{"compound": "ordered Hg0.5Zn0.5O", "space_group": "I-42d", "system": "indium-on-mercury substitution, on 1 of 8 sublattice sites", "method": "LDA", "remark": "doubtful: it includes the strain energy of another functional's geometry", "substitution energy [eV]": -2.97}
{"compound": "AgGaSSe", "space_group": "I2_12_12_1", "system": "cadmium-on-silver substitution, on 1 of 10 sublattice sites", "method": "r2SCAN", "lattice constant a [Å]": 5.787, "lattice constant b [Å]": 5.979, "lattice constant c [Å]": 10.85, "mean distance from the doped site to its 4 nearest neighbours [Å]": 2.634, "change in volume per atom [%]": 1.610}
{"compound": "(10-11) CdPbO3 surface", "space_group": "R-3", "system": "thickness t = 9.3 Å", "method": "MACE-MPA-0 (machine-learned potential)", "surface energy [J/m2]": 0.90}
{"compound": "LuPdAl", "space_group": "P-62m", "method": "MACE-MPA-0 (machine-learned potential)", "remark": "doubtful: it relaxed to a cell whose proportions differ from the given one's by over 8%", "volume [Å³/atom]": 19.4}
{"compound": "ordered RbBe4As0.5P2.5", "space_group": "P2/m", "method": "r2SCAN", "volume [Å³/atom]": 16.6}
{"compound": "PdPt3Ni6", "space_group": "Pm", "method": "EAM (force field)", "volume [Å³/atom]": 12.3}
{"compound": "Mo2AsP2", "space_group": "Cm", "method": "r2SCAN", "mean distance from P to its 4 nearest neighbours [Å]": 2.449, "mean distance from As to its 4 nearest neighbours [Å]": 2.534}
{"compound": "Ca2Pt7GaP3", "space_group": "I-4m2", "system": "neutral gallium antisite on the platinum site (site 1 of 4), supercell of 26 atoms", "method": "r2SCAN", "density of states within about 0.4 eV of the Fermi level [states/eV per atom]": 0.343}